Formula; Symmetry; Functional; Result
orthorhombic tantalum tungsten nickel silicide Ta3W2NiSi3; Amm2, no. 38; r²SCAN with spin-orbit coupling; average band spin splitting at the Fermi energy calculated with r2SCAN 86 meV
SrSbSe2I; Pnma; r2SCAN meta-GGA; cell volume per atom 33 Å3/atom
TiAl3-type NbGa3; -; isotropic Eliashberg theory in r²SCAN; isotropic Eliashberg Tc (r2SCAN) 0.0 K
monoclinic strontium mercury sulfide Sr2HgS3; C2/m, no. 12; HSE06 hybrid DFT; cell volume per atom 30 Å3/atom
orthorhombic strontium lead oxide Sr3PbO4; Fmm2, no. 42; HSE06 hybrid DFT; computed direct band gap 3.45 eV
orthorhombic Y-Cu-Cd compound Y2Cu2Cd; Cmmm, no. 65; r2SCAN meta-GGA; "ρ 6.53 g/cc; decomposition energy (negative if stable) -18 meV atom⁻¹; cohesive energy per atom 3.74 eV/atom; total DOS at the Fermi energy 0.61 per eV per atom"
orthorhombic Li2CdGeO4; Pmn2_1, no. 31; G0W0 with spin-orbit coupling; computed bandgap 5.0 eV
orthorhombic potassium copper antimonide K2CuSb; Cmcm, no. 63; r2SCAN meta-GGA; ion-clamped dielectric constant (r²SCAN) 6.26
cubic thorium antimonide Th4Sb3; I-43d, no. 220; r2SCAN meta-GGA; "maximum magnetic moment on an individual atom 0.25 μB; magnetization 0.11 T; unsigned degree of spin polarisation at EF 34 %; min(E_non-FM) − EFM 12.7 meV per magnetic atom"
cubic cesium iridium thallium hydride Cs2IrTlH6; Fm-3m, no. 225; HSE06 hybrid DFT; computed bandgap 2.9 eV
tetragonal thallium lead tantalum oxide TlPb2Ta3O10; P4/mmm, no. 123; r2SCAN meta-GGA; "splitting between the top two valence bands at the VBM 0.21 eV; smallest splitting between the lowest and next conduction bands near the conduction band minimum 0.20 eV; closest approach in energy of the top valence band to the next lower band around the VBM 0.13 eV; energy of the lowest opposite-spin conduction state above the conduction band minimum 0.00 eV; splitting between the spin-up and spin-down valence band maxima 0.00 eV"
rhombohedral sodium silver scandium sulfide NaAgSc2S4; R-3m, no. 166; r2SCAN meta-GGA; cell volume per atom 20 Å3/atom